Simulation summary

Al5PAs4 (space group R-3m), +1.2% uniaxial strain along [0001] by PBEsol → DOS within ~0.2 eV of E_F 0.353 states/eV per atom, ΔE vs. the undeformed cell 0.582 meV atom⁻¹, uniaxial stress σ (positive in tension) 0.875 GPa
Ag2InSbSe4 (space group I-4m2, no. 119), biaxial ε_∥ = +1%, (001) plane by MS-B86bl → DOS within ~0.2 eV of E_F 0.257 states/eV per atom
LaGe (space group P63/mmc), started as wurtzite by BEEF-vdW → DOS within ~0.2 eV of E_F 1.722 states/eV per atom
CaMgNiGa2 (space group P4/mmm, no. 123), under 1.5 GPa by LAK → DOS within ~0.2 eV of E_F 0.442 states/eV per atom